First-principles data

Formula & Theory & Valence band offset of NaF with respect to BiVO$_4$ [eV] & Conduction band offset of NaF with respect to BiVO$_4$ [eV] \\
\hline
Fm-3m NaF(100) on Pbcn BiVO4(010) & r2SCAN+rVV10 with HSE06 band edges & -1.68 & 3.61 \\